First-principles data

Co₅Ga₄Mn [P4/mmm] by DFT (r2SCAN) → imaginary part of the interband dielectric function at 0.5 eV 35, imaginary part of the interband dielectric function at 0.75 eV 27, imaginary part of the interband dielectric function at 1 eV 23, imaginary part of the interband dielectric function at 1.25 eV 23, imaginary part of the interband dielectric function at 1.5 eV 20, imaginary part of the interband dielectric function at 2 eV 16
AgBaInPt [R3m] by DFT (r2SCAN) → imaginary part of the interband dielectric function at 0.5 eV 64, imaginary part of the interband dielectric function at 0.75 eV 38, imaginary part of the interband dielectric function at 1 eV 20, imaginary part of the interband dielectric function at 1.25 eV 14, imaginary part of the interband dielectric function at 1.5 eV 10, imaginary part of the interband dielectric function at 2 eV 6.6
VW2B2 [P4/mbm] by DFT (r2SCAN) → imaginary part of the interband dielectric function at 0.5 eV 98, imaginary part of the interband dielectric function at 0.75 eV 56, imaginary part of the interband dielectric function at 1 eV 35, imaginary part of the interband dielectric function at 1.25 eV 37, imaginary part of the interband dielectric function at 1.5 eV 30, imaginary part of the interband dielectric function at 2 eV 25
Sb₂ScZr [R-3m] by r2SCAN+rVV10 → imaginary part of the interband dielectric function at 3 eV 13, imaginary part of the interband dielectric function at 5 eV 9.9